DFT results

compound; symmetry; functional; strength of the strongest infrared line in HSE06 [km/mol per formula unit]; strength per volume of all the infrared lines in HSE06 [km/mol per Å³]; frequency of the strongest infrared line in HSE06 [cm⁻¹]
orthorhombic Ag3TaS4; Pmn2_1, no. 31; HSE06; 733; 11.34; 392